{"formula": "bare Mo(110) versus α-cristobalite SiO2(101) with 4.9 NH2 per nm²", "case": "initial uptake of MoCl5 after the inhibitor (dimethylamino)trimethylsilane (100 Pa; a full layer wherever it stays), precursor at 10 Pa", "xc": "transition-state theory on rev-vdW-DF2//r2SCAN+rVV10 (no better than guessing on published processes)", "remark": "this method missed its lab check on sticking probabilities; first steps on ideal surfaces, not a film's selectivity; the slab has a lower form; this approach missed its lab check on selectivity; uptake on Mo(110) may be too high", "log10 of the uptake rate on Mo(110) over that on aminated cristobalite (250 °C)": 0.0, "log10 of the uptake rate on Mo(110) over that on aminated cristobalite (400 °C)": 0.1, "log10 of the uptake rate on Mo(110) over that on aminated cristobalite (550 °C)": 0.7}